Simulation summary

According to r2SCAN + SOC, orthorhombic Li₅FeBr₈ (Cmmm, orthorhombic) has a Fe orbital moment for magnetization along [0.35 1 0] of 0.070 μ_B and an orbital magnetic moment of iron with spins along c of 0.062 μ_B. According to hybrid DFT (HSE06), tetragonal Ba₂ScO₄ (I4/mmm, tetragonal) has a maximum magnitude of the atomic-sphere moment μ(O) of 0.38 μ_B. According to DFT (r2SCAN), the (120) surface of alpha-PbO2 (Pbcn) (ending in O over O and O and, on the other side, ending in Pb over Pb) has a mean specific surface energy of 0.82 J/m² and a mean tensile surface stress averaged over in-plane directions of 0.3 N/m. According to DFT (r2SCAN), ZrTi2 (Cmcm) has a universal elastic anisotropy index of 0.31. At the r2SCAN with HSE06 band edges level, Cr on the vanadium site in triclinic aluminum vanadate (AlVO₄) (P-1, triclinic) (2i site at (0.48, 0.2, 0.38), under the growth conditions most favorable for the defect) shows a defect formation enthalpy with the Fermi energy at midgap of 1.06 eV. According to r2SCAN with HSE06 band edges, the Sr self-interstitial in rhombohedral ordered Sr₀.₅Ca₀.₅F₂ (R-3m, rhombohedral) (at the allowed chemical potentials that minimize its formation energy) (remark: further charges may be stable) has a formation energy (charge +2, Fermi level at VBM) of -11.24 eV, a formation energy (charge +1, Fermi level at VBM) of -3.19 eV and a formation energy (charge 0, Fermi level at VBM) of 5.04 eV. According to DFT (r2SCAN), cubic Ra₂LuPoO₆ (Fm-3m, cubic) has an electric field gradient Vzz at Po of 0.01 ×10²¹ V/m². According to r2SCAN + SOC, MgInMoF6 (P-31c) has a magnetocrystalline anisotropy constant of 0.86 MJ/m³, a MAE of 0.81 meV per magnetic atom, a magnetic anisotropy field HK of 9.4 T, a magnetic hardness parameter of 4.51 and an upper bound on (BH)_max of 11 kJ/m³. According to r2SCAN+rVV10, the 193Ir Mössbauer spectrum of GaIrS3 (P21/m) has a nuclear quadrupole splitting of Ir of 1.95 mm/s, an electric field gradient Vzz at Ir of 11.1 ×10²¹ V/m² and an EFG asymmetry (Ir) of 0.95. According to DFT (r2SCAN), Ba2AuZn5 (Cmcm) has an electric field gradient Vzz at Au of 31.3 ×10²¹ V/m², an EFG asymmetry (Au) of 0.56, an absolute value of eQV_zz/h at the gold nucleus of 414 MHz and a highest NQR transition frequency for Au of 217 MHz. According to r2SCAN + SOC, YFe3Si2 (P63/mmc) has an orbital magnetic moment of yttrium with spins along c of -0.005 μ_B and an Y orbital moment for magnetization along the a axis of -0.016 μ_B. At the DFT (r2SCAN) level, monoclinic Ca₄IrBi (C2/c, monoclinic) shows an electric field gradient Vzz at Ir of -30.7 ×10²¹ V/m², an EFG asymmetry (Ir) of 0.32, an absolute value of eQV_zz/h at the iridium nucleus of 606 MHz, a highest NQR transition frequency for Ir of 308 MHz, an electric field gradient Vzz at Bi of 24.2 ×10²¹ V/m² and an EFG asymmetry (Bi) of 0.07.